With PBEsol (partly with r2SCAN force constants) + T-matrix, we obtain for interstitial Fe in 4H-SiC in P63mc (4H polytype, charge -2) (remark: not checked against measurements; the defect's scattering is probably a little low; a charged defect's resonance can depend on the cell's size; from a small supercell, whose images affect the defect strongly) a lowest resonant phonon-scattering frequency (sharp or broad, from the scattering phase shifts) of 6.9 THz.